Calculated properties

Q: What does PBE give for monoclinic ordered Ta0.5Nb0.5N in C2, No. 5 ((010)-plane biaxial strain: +0.5%)?
A: The cell volume per atom is 11.6 Å^3/atom.

Q: What does LAK give for hexagonal ZrNbB4 in P6/mmm, No. 191?
A: The cell volume per atom is 10.0 Å^3/atom.